Simulation summary

* Ti3GaAl2 (space group Cmmm, orthorhombic): DFT (PBEsol) cell volume per atom 16 Å³/atom
* CdGa3 (space group P4/mmm): DFT-LDA cell volume per atom 18 Å³/atom
* LiZrNO (space group P-6m2, hexagonal): DFT (PBEsol) static relative permittivity 22
* LaAgZn2 (space group F-43m, cubic), on the lattice of ScAgZn2: HSE06 hybrid DFT electronic density of states near the Fermi level (within about 0.2 eV) 0.257 states/eV per atom, Fermi velocity averaged over the Fermi surface 6.223 10⁵ m/s